Calculated properties

At the DFT (PBEsol) level, TaMo2 [P6_3/mmc] (with the lattice vectors of TaCr2) shows a calculated bandgap energy of 0.0 eV.